According to r²SCAN, monoclinic ordered Cd0.75Zn0.25Se0.75Te0.25 (Cm) (pressurized to 3 GPa) has a volume of 27.2 A^3/atom.